Computed values

| Compound | Space group | Theory | n (E ⊥ c) | n (E ∥ c) |
|---|---|---|---|---|
| AgInGeS4 | I-4 | r2SCAN and r2SCAN+rVV10 | 2.399 | 2.398 |